First-principles data

MgTlO<sub>6</sub>I [P312]
functional: LDA
bulk modulus: 136 GPa

Ga2Si2O7 [C2/m]
functional: SevenNet-l3i5 (machine-learned potential)
formation energy: -2.29 eV per atom